[r2SCAN meta-GGA] Ca1 F1 H2 Rb1 (space group P4/mmm, no. 123), +1.6% uniaxial strain along [100] (remark: without LO-TO splitting): top optical phonon = 1155 cm⁻¹
[DFT (PBEsol)] tetragonal platinum(II) sulfide, +0.75% shear strain between [110] and [001]: energy relative to the unstrained cell = 0.092 meV/atom, shear stress = 0.213 GPa
[HSE06 hybrid DFT] Ga5 Ru1 Sc1 (space group P4/mmm, no. 123) (remark: without LO-TO splitting): top optical phonon = 276 cm⁻¹
[r2SCAN meta-GGA] Ga1 N2 Sc1 (space group P2/m, no. 10): energy of formation = -1.14 eV per atom
[r2SCAN meta-GGA] Cd1 Pb3 Te4 (space group Pmmm, no. 47), +2% biaxial strain in the (001) plane, other dimensions held (remark: without LO-TO splitting): top optical phonon = 111 cm⁻¹
[DFT (PBEsol)] Br1 Ca1 O6 Rh1 (space group P312, no. 149): elastic constant C13 = 56.06 GPa, elastic constant C33 = 117.5 GPa, elastic constant C44 = 45.94 GPa, Poisson's ratio (Hill average) = 0.278, longitudinal speed of sound in a polycrystal = 6.127 km/s, transverse speed of sound in a polycrystal = 3.400 km/s
[HSE06 hybrid DFT] Ag1 Cu5 Si1 (space group P4/mmm, no. 123) (remark: without LO-TO splitting): top optical phonon = 335 cm⁻¹
[r2SCAN meta-GGA] TaRhPtZn (space group I-4m2) (remark: without LO-TO splitting): top optical phonon = 202 cm⁻¹